| Formula | Symmetry | System | Method | Result |
|---|---|---|---|---|
| tetragonal NiLaSi | I4₁md, tetragonal | - | r2SCAN meta-GGA | density 6.11 g/cm3; decomposition energy (negative if stable) 26 meV atom⁻¹; atomisation energy per atom 5.15 eV per atom; D(E_F) 0.81 per eV per atom |
| Pd(100)/NiO/NiO stack strained by −2% | - | - | VASP (PBE+U) | work function Φ 3.98 eV; ordering energy ΔE 69.7 meV; ideal work of adhesion 0.716 J/m2 |
| NaAlGe3O8 | P1 | - | r2SCAN meta-GGA | average volume per atom 10.2 A^3/atom |
| trigonal Hf₂O | P-3m1, trigonal | - | r2SCAN meta-GGA | density 13.49 g/cm3; atomisation energy per atom 7.04 eV per atom; D(E_F) 0.214 per eV per atom |
| Ca3CrN3H | P63/m | (10-12) surface, no spin | r2SCAN+rVV10 | γ_surf 1.20 J/m2 |
| rhombohedral SnCdCl₆ | R-3, rhombohedral | - | r2SCAN+rVV10 | net spin moment 0.00 μB/atom |
| rhombohedral Ag₃SBr (silver sulfide bromide) | R32, rhombohedral | - | r2SCAN meta-GGA | net spin moment 0.00 μB/atom |
| cubic Pt₃NaO₄ | Pm-3n, cubic | - | r2SCAN+rVV10 | theoretical band gap E_g 0.00 eV |
| cubic GaBr (gallium(I) bromide) | Fm-3m, cubic | - | r2SCAN+rVV10 | ΔE_f -0.46 eV per atom |
| Zn(pyrazine)2SiF6 at −0.25% strain | - | - | r2SCAN-D4 | magnitude of the CO₂ adsorption energy 51.7 kJ mol⁻¹; magnitude of the C₂H₂ adsorption energy 53.6 kJ mol⁻¹; E_b(Xe) 31.1 kJ mol⁻¹ |
| GaAs grown in a hydrogen ambient (10^−1 bar, 1000 °C, anion share 0.6) with Be at a doping level of 10^19.88 cm⁻³ and given a post-growth anneal at 550 °C | - | - | HSE (33% exact exchange) defect energies in mass action | base-10 logarithm of the hole concentration per cm³ 19.88; log10 of the compensating charge density in e/cm³ 16.91; log₁₀ solid solubility (cm⁻³) 20.26; chemical-potential supersaturation -0.208 eV |
| orthorhombic V₂RhInO₈ | Pmma, orthorhombic | - | r2SCAN meta-GGA | net spin moment 0.00 μB/atom |